Simulation summary

Calculations on Ni3Si (P6_3/mmc, No. 194) with r²SCAN yield a net magnetization of 0.0 μ_B/atom.
Calculations on AsF4Li2O4Sb (P-1, No. 2) with r2SCAN+rVV10 yield a net magnetization of 0.0 μ_B/atom.
Calculations on In3Pd4Ti (Pmmn, No. 59) with r²SCAN yield a net magnetization of 0.0 μ_B/atom.
With r²SCAN, we obtain for Ge3Ta5 (P4mm, No. 99) a net magnetization of 0.1 μ_B/atom.
Calculations on BaCdTe4Th (Ama2, No. 40) with r2SCAN+rVV10 yield a net magnetization of 0.0 μ_B/atom.
Calculations on CuAlI4 (P-43n) with r2SCAN+rVV10 yield a net magnetization of 0.0 μ_B/atom.
With r²SCAN, we obtain for GePd3Sb2 (Pnma, No. 62) a net magnetization of 0.0 μ_B/atom.
With r2SCAN+rVV10, we obtain for CdNa2Se4Sn (I-4, No. 82) a net magnetization of 0.0 μ_B/atom.
Calculations on CuRh2Te4 (C2/m) with PBEsol yield a net magnetization of 0.0 μ_B/atom.
Calculations on CsO3Ta (C2/m, No. 12) with r2SCAN+rVV10 yield a net magnetization of 0.0 μ_B/atom.
Calculations on LaYSe2F2 (R-3m) with r2SCAN+rVV10 yield a net magnetization of 0.0 μ_B/atom.
With r²SCAN, we obtain for Ba2(SO4)2·H2O (P3_1, No. 144) a net magnetization of 0.0 μ_B/atom.
With r2SCAN+rVV10, we obtain for NaAgAl2(CO3)2(OH)4 (C2/m, No. 12) a net magnetization of 0.0 μ_B/atom.
With r²SCAN, we obtain for Al2C2Sr (P6_3/mmc, No. 194) a net magnetization of 0.0 μ_B/atom.
With r2SCAN+rVV10, we obtain for ClO27S4TcTe7 (P1, No. 1) (remark: the magnetic order is undecided) a net magnetization of 0.1 μ_B/atom.
Calculations on Mg4RuBr4Cl6 (C2/m) with r2SCAN+rVV10 yield a net magnetization of 0.0 μ_B/atom.